* NaCuSnS$_{3}$ (P2$_{1}$/m): r²SCAN shifted to the HSE06 gap n$_{∞}$ 2.76, high-frequency relative permittivity 7.63, RI at 589 nm 3.12, birefringence Δn at long wavelengths 0.740, optical birefringence at 589 nm 1.579, direct absorption onset at α = 1 μm⁻¹ 0.88 eV
* BaAg12 (I4/mmm): r2SCAN interband contribution to ε$_{2}$ at 3 eV 2.2, interband contribution to ε$_{2}$ at 5 eV 5.0
* TiTa3In2C2 (P3m1): r2SCAN 3d-projected electron count per Ti site in the occupied bands 2.8, centroid of the occupied Ti 3d PDOS (E$_{F}$ = 0) -2.64 eV, 5d-projected electron count per Ta site in the occupied bands 3.9, centroid of the occupied Ta 5d PDOS (E$_{F}$ = 0) -3.47 eV, 5s-projected electron count per In site in the occupied bands 1.1, centroid of the occupied In 5s PDOS (E$_{F}$ = 0) -6.24 eV
* Nb$_{2}$W$_{3}$B$_{2}$ (C2/m): r2SCAN nearest-neighbour B–B distance 1.81 Å, nearest-neighbour bond length d(W–B) 2.31 Å, nearest-neighbour bond length d(Nb–B) 2.43 Å
* Li$_{3}$CuO$_{2}$ (Ibam): r²SCAN + SOC band gap E$_{g}$ including spin-orbit coupling (r2SCAN) 2.16 eV
* Pd$_{2}$NiGa (Fmmm): r2SCAN electric field gradient V$_{zz}$ at Ni 3.21 ×10²¹ V/m², η of the EFG at Ni 0.93, Ni quadrupolar coupling constant C$_{Q}$ (absolute value) 12.6 MHz, highest Ni NQR frequency 7.15 MHz, electric field gradient V$_{zz}$ at Ga 1.48 ×10²¹ V/m², η of the EFG at Ga 0.33
* Ca$_{3}$NiGa$_{3}$Si$_{2}$ (P$\bar{6}$2m): r2SCAN interband contribution to ε$_{2}$ at 0.5 eV 10, interband contribution to ε$_{2}$ at 0.75 eV 17, interband contribution to ε$_{2}$ at 1 eV 23, interband contribution to ε$_{2}$ at 1.25 eV 33, interband contribution to ε$_{2}$ at 1.5 eV 26, interband contribution to ε$_{2}$ at 2 eV 30
* YZr$_{5}$ (Cm): r2SCAN mean Bader atomic volume of yttrium 18.9 Å3, mean Bader atomic volume of zirconium 25.8 Å3
* Pb2PtO6 (Pnnm): r2SCAN mean Bader atomic volume of lead 14.9 Å3, mean Bader atomic volume of platinum 12.4 Å3, mean Bader atomic volume of oxygen 13.8 Å3
* CuAsO2 (C2): r2SCAN electron effective mass in a direction tilted 18 degrees from the perpendicular to the ab plane 0.99 mₑ, conduction-band effective mass at 18° from the a axis 2.1 mₑ, electron effective mass m$_{e}$* along the b direction 4.3 mₑ
* C$_{6}$H$_{6}$ClCuNO$_{3}$ (P$\bar{1}$): r²SCAN+rVV10 volume 10.0 Å³ per atom
* PdZr$_{2}$S$_{4}$ (Cm): r2SCAN average electron effective mass 0.89 mₑ
* Zr3RuCu2 (P-3m1), 99Ru Mössbauer spectrum: r2SCAN Ru isomer shift δ (vs. Ru metal) 0.26 mm/s, Ru Mössbauer quadrupole coupling constant e²qQ -0.12 mm/s, electric field gradient V$_{zz}$ at Ru -1.51 ×10²¹ V/m², η of the EFG at Ru 0.00
* La$_{2}$Ni$_{3}$IrGe$_{4}$ (P4mm): r2SCAN interband contribution to ε$_{2}$ at 0.5 eV 85, interband contribution to ε$_{2}$ at 0.75 eV 49, interband contribution to ε$_{2}$ at 1 eV 33, interband contribution to ε$_{2}$ at 1.25 eV 23, interband contribution to ε$_{2}$ at 1.5 eV 16, interband contribution to ε$_{2}$ at 2 eV 13
* Sc$_{4}$V$_{2}$O$_{9}$ (P$\bar{3}$c1): r²SCAN+U ab-plane hole mass 31 mₑ
* Cu$_{6}$GaGe (P$\bar{6}$m2): r2SCAN unscreened Drude plasma energy 7.48 eV, smallest principal value of unscreened ħω_p 7.20 eV, lowest plasmon energy ħω_pl 15.08 eV, negative of the ratio of the real to the imaginary part of the permittivity at 633 nm 0.23, solar absorptance α$_{s}$ (opaque) 26 %, daylight transmittance of a 10 nm film 27 %
* CaYSn6 (P4/mmm): r2SCAN E$_{form}$ -0.39 eV atom⁻¹
* Ba$_{4}$CuIr$_{2}$O$_{9}$ (P1): r2SCAN hole effective mass m$_{h}$* at 12° to the [111] axis 8.5 mₑ, effective hole mass along a direction tilted 26° from the normal to the b–c plane 13 mₑ, hole effective mass m$_{h}$* at 19° to the [1$\bar{1}$1] axis 16 mₑ
* cesium hexafluoroantimonate (CsSbF$_{6}$) (R$\bar{3}$): r2SCAN mean Bader atomic volume of cesium 35.6 Å3, mean Bader atomic volume of antimony 8.2 Å3, mean Bader atomic volume of fluorine 16.8 Å3
* Rb2Pd(IO3)6 (R-3): r2SCAN mean Bader atomic volume of rubidium 24.7 Å3, mean Bader atomic volume of palladium 10.9 Å3, mean Bader atomic volume of iodine 16.6 Å3, mean Bader atomic volume of oxygen 15.2 Å3
* NbGa (Cmcm): r2SCAN interband contribution to ε$_{2}$ at 3 eV 15, interband contribution to ε$_{2}$ at 5 eV 8.4
* CuFeBr2Cl2 (P1): r²SCAN+U+rVV10 shifted to the HSE06 gap n$_{∞}$ 2.20, high-frequency relative permittivity 4.84, RI at 589 nm 3.15, birefringence Δn at long wavelengths 0.175, optical birefringence at 589 nm 0.730, direct absorption onset at α = 1 μm⁻¹ 2.15 eV
* K$_{2}$Mg(SeO$_{3}$)$_{2}$ (R$\bar{3}$m): r2SCAN energy separation ΔE to the next valence band 0.20 eV
* CaNb$_{2}$Rh$_{3}$ (P4/mmm): r2SCAN Ca 3d PDOS at E$_{F}$ (states/eV/Ca atom) 0.31, Nb 4d PDOS at E$_{F}$ (states/eV/Nb atom) 1.74, Rh 4d PDOS at E$_{F}$ (states/eV/Rh atom) 0.73
* LaZnAl (Ima2): r2SCAN nearest-neighbour bond length d(Zn–Al) 2.65 Å, nearest-neighbour bond length d(La–Zn) 3.17 Å
* SrAlSn$_{3}$ (C2/m): r2SCAN interband contribution to ε$_{2}$ at 3 eV 16, interband contribution to ε$_{2}$ at 5 eV 4.5
* CoPt$_{3}$ (Pmm2): r2SCAN unscreened Drude plasma energy 5.78 eV, smallest principal value of unscreened ħω_p 4.92 eV, negative of the ratio of the real to the imaginary part of the permittivity at 633 nm 0.59, solar absorptance α$_{s}$ (opaque) 28 %, daylight transmittance of a 10 nm film 17 %, hyperbolic bandwidth 0.00 eV
* NbIr4Al5 (P4/mmm): r2SCAN CIELAB lightness 75, redness (a*) 1, CIE 1976 b* coordinate 6, CIELAB chroma 6
* Sc$_{4}$MgRh$_{2}$Ga (R$\bar{3}$m): r2SCAN 4p-projected electron count per Ga site in the occupied bands 2.8, centroid of the occupied Ga 4p PDOS (E$_{F}$ = 0) -2.37 eV
* Cs$_{2}$SrCu$_{2}$I$_{6}$ (C2/m): r²SCAN+rVV10 5p-projected electron count per Cs site in the occupied bands 6.0, occupied Cs 5p band centre relative to the VBM -8.28 eV, 3d-projected electron count per Cu site in the occupied bands 9.9, occupied Cu 3d band centre relative to the VBM -1.11 eV, 5p-projected electron count per I site in the occupied bands 5.6, occupied I 5p band centre relative to the VBM -2.27 eV
* CaZn$_{2}$ (P6$_{3}$/mmc): r2SCAN average partial charge on calcium by Bader partitioning 1.29 e, average partial charge on zinc by Bader partitioning -0.65 e
* SrAm$_{2}$Ti$_{2}$O$_{7}$ (I4/mmm): r²SCAN+U nearest-neighbour bond length d(Ti–O) 1.96 Å, nearest-neighbour bond length d(Am–O) 2.38 Å, nearest-neighbour bond length d(Sr–O) 2.77 Å